Simulation summary

Calculations on the aqueous cleavage of the Ge-F bond of [GeF5-F]²⁻ by OH⁻ (3 further explicit waters, etchant at 1 mol/L, dissociative path) with ωB97M-V/SMD//B3LYP-D4 (remark: this method missed its lab check; no saddle was found, so a constrained structure stands in for it; continuum solvation is poor at so high a charge) yield an electronic energy of the first transition state relative to the separated reactants (Ge-F breaks) of 79.7 kJ/mol and an electronic energy of the second transition state relative to the separated reactants (Ge-O forms and H transfer) of 84.1 kJ/mol.
Calculations on H₃PO₄-assisted hydrolysis of the Si–N bond in the silicon nitride cluster model Si(NH₂)₂(OH)-NHSiH₃ in aqueous solution (3 further explicit waters, etchant at 1 mol/L, associative path) with ωB97M-V/SMD//B3LYP-D4 (remark: this method missed its lab check; the vibrations don't confirm a saddle) yield an electronic energy change from the separated reactants to the first transition state (forming the Si-O bond) of -63.6 kJ/mol.
With ωB97M-V/SMD//B3LYP-D4, we obtain for the aqueous reaction of water with the SiGe model cluster GeF₃-SiH₃ that breaks the Ge–Si bond (3 further explicit waters, in pure water, associative path) (remark: this method missed its lab check; no saddle was found, so a constrained structure stands in for it) an electronic energy change from the separated reactants to the first transition state (forming the Ge-O bond) of -25.1 kJ/mol.
With ωB97M-V/SMD//B3LYP-D4, we obtain for W–O bond cleavage in WO₂(OH)-OWO₂OH (WO₃ cluster model) by HO₂⁻ in aqueous solution with the anion's O–O bond left intact (3 further explicit waters, etchant at 1 mol/L, a path on which the metal first binds the new group) (remark: this method missed its lab check; the vibrations don't confirm a saddle; includes the metal's uptake of water; the metal may hold too few waters; forms with a further bridge, which can be much lower, were left out) an electronic energy change from the separated reactants to the first transition state (forming the W-O bond) of -152.0 kJ/mol.
Calculations on the Si–Ge oxidation reaction between HO₂⁻ and the Si(GeH₃)F₂–GeH₃ molecular cluster model of SiGe in aqueous solution (3 further explicit waters, etchant at 1 mol/L, multistep oxidation) with ωB97M-V/SMD//B3LYP-D4 (remark: this method missed its lab check; no saddle was found, so a constrained structure stands in for it) yield an electronic energy change from the separated reactants to the first transition state (forming the Si-O bond) of -31.5 kJ/mol.
Calculations on the Ga-O bond-breaking reaction in wet etching of Ga silicate (cluster model [Ga(OH)₃-OSi(OH)₃]⁻) by aqueous HCl (3 further explicit waters, etchant at 1 mol/L, its parts already together, a path on which the metal first binds the new group) with ωB97M-V/SMD//B3LYP-D4 (remark: this method missed its lab check; the vibrations don't confirm a saddle; includes the metal's uptake of water; the metal may hold too few waters; forms with a further bridge, which can be much lower, were left out) yield an electronic energy change from the separated reactants to the first transition state (forming the Ga-Cl bond) of -85.6 kJ/mol.
Calculations on Si-Cl hydrolysis (aq., HF-assisted, Si(SiH₃)₃-Cl cluster for post-halogen-etch Si) (3 further explicit waters, etchant at 1 mol/L, associative path) with ωB97M-V/SMD//B3LYP-D4 (remark: this method missed its lab check; the vibrations don't confirm a saddle) yield an electronic energy change from the separated reactants to the first transition state (forming the Si-O bond) of -25.1 kJ/mol.
With ωB97M-V/SMD//B3LYP-D4, we obtain for Si–N bond cleavage in SiF₃-NHSiH₃ (a silicon nitride cluster model) by HF₂⁻ with NH₄⁺ in aqueous solution (3 further explicit waters, etchant at 1 mol/L, its parts already together, associative path) (remark: this method missed its lab check; the vibrations don't confirm a saddle) an electronic energy change from the separated reactants to the first transition state (forming the Si-F bond) of -25.5 kJ/mol.
Calculations on the aqueous cleavage of the Si-Ge bond of SiH2F-GeH3 (a cluster model of SiGe) by HF2⁻ (3 further explicit waters, etchant at 1 mol/L, associative path) with ωB97M-V/SMD//B3LYP-D4 (remark: this method missed its lab check; no saddle was found, so a constrained structure stands in for it) yield an electronic energy change from the separated reactants to the first transition state (forming the Si-F bond) of -20.0 kJ/mol.
Calculations on Mo–O bond cleavage in MoO₂(OH)-OMoO₂OH (MoO₃ cluster model) by HO₂⁻ in aqueous solution with the anion's O–O bond left intact (3 further explicit waters, etchant at 1 mol/L, a path on which the metal first binds the new group) with ωB97M-V/SMD//B3LYP-D4 (remark: this method missed its lab check; the vibrations don't confirm a saddle; includes the metal's uptake of water; the metal may hold too few waters; forms with a further bridge, which can be much lower, were left out) yield an electronic energy change from the separated reactants to the first transition state (forming the Mo-O bond) of -151.8 kJ/mol and an electronic energy of TS3 (Mo-O bond cleavage) relative to the separated reactants of -122.2 kJ/mol.
Calculations on OH⁻ attack on Si(SiH₃)F₂-H (a cluster representing silicon) with Si–H cleavage in water (3 further explicit waters, etchant at 1 mol/L, associative path) with ωB97M-V/SMD//B3LYP-D4 (remark: this method missed its lab check; no saddle was found, so a constrained structure stands in for it) yield an electronic energy of the first transition state (Si–O bond formation with hydrogen transfer) with respect to the isolated reactants of -18.2 kJ/mol.
Calculations on the aqueous cleavage of the Si-Si bond of SiH3-SiH3 (a cluster model of silicon) by water (helped by F⁻) (3 further explicit waters, etchant at 1 mol/L, direct path with no adduct) with ωB97M-V/SMD//B3LYP-D4 (remark: this method missed its lab check; no saddle was found, so a constrained structure stands in for it) yield an electronic energy of the first transition state relative to the separated reactants (Si-O forms, Si-Si breaks and H transfer) of 68.3 kJ/mol.
Calculations on the splitting of the germanium–hydrogen bond of Ge(SiH₃)₂F–H (a cluster mimicking SiGe) by solvent water (3 further explicit waters, in pure water, associative path) with ωB97M-V/SMD//B3LYP-D4 (remark: this method missed its lab check; no saddle was found, so a constrained structure stands in for it) yield an electronic energy change from the separated reactants to the first transition state (forming the Ge-O bond) of -19.4 kJ/mol.